First-principles data

Within r²SCAN, the 12 O atoms (those within 4 Å of the defect) at an O vacancy (charge +2; the missing O was bonded to 2 In and 1 Ga; nearest metals In at 2.3 Å, Ga at 2.9 Å, In at 3.0 Å, Ga at 3.7 Å and Ga at 3.8 Å) in amorphous InGaZnO4 (remark: not checked against measurements; a learned potential made the glass; without the cell's charged background, about 0.2 eV higher per unit of positive charge) is found to have a mean initial-state O 1s binding-energy shift (relative to the same atoms without the defect) of 0.13 eV.